Simulation summary

Compound, Symmetry, Theory, Remark, Energy of mixing from KAg3Se2 and KNa3Se2 in the C2/m structure [meV/atom]
K₂Na₃Ag₃Se₄, Cm, DFT (PBE), doubtful: the cell and its end members may not have kept one structure, -36.26